Calculated properties

When CoCuO2 (#12) is calculated with r²SCAN+U, the formation enthalpy is -1.0 eV atom⁻¹. We ran DFT-r2SCAN on CaS2O6 (#148) and found that its magnetization M is 0.0 μB per atom.